Calculated properties

Task: estimate the DFT-LDA result for the (010) surface of FeB-type TiSi [Pnma] (7.3 Å film).
Answer: density of states N(E) averaged over approximately EF ± 0.2 eV 0.712 states/eV per atom

Q: What does rev-vdW-DF2 give for a neutral Nb vacancy (next to 3 S and 3 Se) in Nb2S3Se [P3m1] (24-atom cell)?
A: The density of states N(E) averaged over approximately EF ± 0.4 eV is 0.576 states/eV per atom.

Q: What does SevenNet-0 (machine-learned potential) give for TiVGe4 [F222, no. 22]?
A: The wavenumber of the lowest-lying optical phonon at the Brillouin zone centre (negative if imaginary) is 77.09 cm-1.

Q: What does HSE06@PBE give for the (100) face of SnGeO4 [Cmmm, no. 65] (12.9 Å slab)?
A: The theoretical band gap Eg is 2.33 eV.